formula & symmetry & case & theory & remark & result \\
\hline
amorphous In-Zn-O with In:Zn = 1:1 & - & O atom (bonded to 3 In and 1 Zn; 3.92 Å from the defect) at interstitial H (charge +1; as a hydroxyl; nearest metals In at 2.4 Å, Zn at 2.4 Å, In at 2.7 Å, Zn at 2.7 Å and In at 2.7 Å) & LAK on r2SCAN geometries & such values missed their lab check; a learned potential made the glass & quadrupole coupling C_Q of ¹⁷O 2.00 MHz \\
As on Ga's site with added H near the interface of Al2O3 on As-terminated In0.5Ga0.5As(001) & - & 5.5 Å deep in In0.5Ga0.5As, interface 1, top As-terminated In0.5Ga0.5As(001)/Al2O3 interface & HSE06 & one site in one model; one charge is only metastable; the passivant doesn't stay bonded at the defect; this method missed its lab check & transition level above valence band of In0.5Ga0.5As (+1/0) 0.66 eV; transition level above valence band of In0.5Ga0.5As (+1/-1) 0.62 eV \\
α-cristobalite SiO2(101) with 4.9 single silanols per nm² & - & reaction Ta-O-H* + ZnEt2 → Ta-O-ZnEt* + C2H6 (next cycle's ligand exchange; following O-H* + TaCl5 → O-TaCl4* + HCl and then O-TaCl4* + H2O → O-TaCl3(OH)* + HCl and then O-TaCl3(OH)* + H2O → O-TaCl2(OH)2* + HCl and then O-TaCl2(OH)2* + H2O → O-TaCl(OH)3* + HCl and then O-TaCl(OH)3* + H2O → O-Ta(OH)4* + HCl; the grafted Ta is bonded to one O and one OH of the surface), 1.63 nm² cell & transition-state theory on RPBE//r2SCAN+rVV10 & r2SCAN+rVV10 missed its lab check on barriers & log10 of the rate of crossing the barrier in s⁻¹ (from the gas at 1 Torr, per free site, 200 °C) -9.5; log10 of the rate of crossing the barrier in s⁻¹ (from the gas at 1 Torr, per free site, 300 °C) -7.9; log10 of the rate of crossing the barrier in s⁻¹ (from the gas at 1 Torr, per free site, 400 °C) -6.7 \\
sphalerite (ZnS) & - & H_i-H_i complex, charge 0, D2d symmetry, local vibrational mode: the 4th highest of 4, a hindered rotation of H2, far from harmonic, degenerate, in a phonon gap & r²SCAN & - & share of the mode's kinetic energy (on one of the defect's two H) 0.47; share of the mode's kinetic energy (on the other of the defect's two H) 0.17; share of the mode's kinetic energy (on a nearby S, the higher in share of 2 such) 0.07; share of the mode's kinetic energy (on a nearby S, the lower in share of 2 such) 0.07; angle of the motion from a ⟨110⟩ direction (for one of the defect's two H) 10 degrees \\
Si0.5Ge0.5(001)-(2×1) at the Si in-plane lattice parameter (ε = −2.0%), otherwise clean & - & reaction BCl2* → BCl* + Cl* (decomposition of an adsorbed fragment; the group's Cl moves to a surface Si atom that is two bonds from its site, and its B atom bonds to a surface Ge atom that is two bonds from its site) at the two atoms of one dimer (Si-BCl2 and Si-Cl), 2.36 nm² surface cell & rev-vdW-DF2//r2SCAN+rVV10 & not checked against measurements; a state with two lone dangling bonds may have a lower, spin-polarized form; one random arrangement of the alloy & reaction energy 0.52 eV \\
hexagonal Ru & P63/mmc, No. 194 & off-center substitutional O at the Ru site & RPBE & not checked against measurements & formation energy relative to that of O's most stable site 0.19 eV \\
CH3F* dissociation to CH3* + F* at the (111) surface of platinum & - & - & harmonic transition-state theory on RPBE//rev-vdW-DF2 & the reactant is unbound in this method, so this means little & log10 of the forward rate constant in s⁻¹ (200 °C) -9.0; log10 of the forward rate constant in s⁻¹ (300 °C) -5.3; log10 of the forward rate constant in s⁻¹ (400 °C) -2.7 \\
α-Al2O3(0001) hydroxylated to 15.3 bridging OH/nm² & - & reaction O-H* + O-Y(OH)2* → (O)2Y(OH)* + H2O (condensation; following O-H* + YCp3 → O-Y(C5H5)2* + CpH and then O-Y(C5H5)2* + H2O → O-Y(C5H5)(OH)* + CpH and then O-Y(C5H5)(OH)* + H2O → O-Y(OH)2* + CpH; the grafted Y is bonded to one O and two OH of the surface), 1.37 nm² supercell & r2SCAN+rVV10 & - & highest occupied level of the slab (after the step, with any gaseous product gone, relative to vacuum) -5.70 eV; lowest unoccupied level of the slab (after the step, with any gaseous product gone, relative to vacuum) -1.08 eV; change in the cell's outward dipole (after the step, with any gaseous product gone, from the surface before the step) -0.11 e Å \\
monoclinic HfO2 & - & Ca_Hf-S_O complex, charge -1, spin 1/2, on the O site with 3 Hf at a mean 2.08 Å, about C1 symmetry, nucleus: Ca with 6 O at 2.19 to 2.40 Å and 1 S at 2.90 Å, part of the defect, 2.9 Å from the atom with the most spin & DD-PBE0 on HSE06 geometries & this charge is never the stable one; the isotropic part lacks core polarization & isotropic ⁴³Ca hyperfine coupling a -2.09 MHz; axial ⁴³Ca hyperfine coupling b (A∥ = a + 2b) -0.94 MHz \\
clean (100) surface of copper & - & C atom (bonded to 3 C and Ru) of intact adsorbed Ru(EtCp)2, θ = 0.99 nm⁻² & RPBE ΔSCF on r2SCAN+rVV10 geometries & not checked against measurements; partly dissociated, with a bond stretched by over 18% & core-level C 1s binding-energy shift (relative to C bonded to 3 C and Ru in gaseous Ru(EtCp)2, after adding the adsorbate-free surface's work function) -0.64 eV \\
a free-standing (100) film of 6 cation layers cut from polar orthorhombic (Pca21) Hf0.5Zr0.5O2 & - & polar axis c, Hf and Zr in alternate planes, with 2 H2O taken up on each face per 26 Å² cell & r2SCAN+rVV10 & not checked against measurements & mean bond length of O bound to 2 cations (at the polarization's negative face) 2.01 Å; mean Bader charge of O bound to 2 cations (at the polarization's negative face) -1.26 e \\
clean Mo(100) + 10.1 F/nm² & - & recoil ejection of Mo from the surface, kick along the outward normal to Mo, 9 Mo-Mo and 2 Mo-F bonds to the surface, 1.43 Å below the highest atom, 0.79 nm² cell at 0 K & r²SCAN & this method missed its lab check on differences between elements' cohesive energies & frozen-atom removal energy (to take neutral Mo far away with every atom frozen) 8.07 eV \\
surface reaction CCCHC(CF)O* → CCCHC(C)O* + F* over θ-CuAl2(101) (Al/Cu termination) & - & - & harmonic transition-state theory on RPBE//rev-vdW-DF2 & the surface itself rearranges & log10 of the forward rate constant in s⁻¹ (200 °C) 2.5; log10 of the forward rate constant in s⁻¹ (300 °C) 4.2; log10 of the forward rate constant in s⁻¹ (400 °C) 5.4; log10 of the backward rate constant in s⁻¹ (300 °C, per site at unit coverages) -14.7 \\
2C_S (adjacent sites, opposite S planes) in freestanding 1L 2H-WS2 & - & - & rev-vdW-DF2 & a lower bound, as the guest's own compounds aren't counted; not checked against measurements & formation energy when neutral (W-rich, with C from graphite) 4.44 eV; formation energy when neutral (S-rich, with C from graphite) 6.93 eV \\
Si substituting for Ni at the coincidence interface of NiAl(110) with Ta-terminated WC-type TaN(0001) & - & area per solute 1.51 nm², supercell with 13:20 surface cells, rotation angle 16.1°, in-plane strains in TaN of 1.5% and -0.6% & PBEsol & the same calculation in r2SCAN missed its lab check; an idealized interface, with no sites tried inside the TaN; the conductor would break within itself first & Rice-Wang change in the work of separation per solute atom (negative if embrittling) (solute on the TaN fracture surface) -0.20 eV \\
Nb & - & He_i center, most stable configuration on the diffusion path & r²SCAN & the same calculation in PBEsol missed its lab check & lowest principal value of the elastic dipole (positive if it expands the crystal) 6.8 eV; middle principal value of the elastic dipole (positive if it expands the crystal) 6.8 eV; highest principal value of the elastic dipole (positive if it expands the crystal) 8.6 eV \\